Computed values

We ran HSE on CuInGeSe4 in I-4 (wavelength: 228) and found that its refractive index at 228 nm on HSE06's bands is 2.78 and its birefringence at 228 nm on HSE06's bands is 0.509.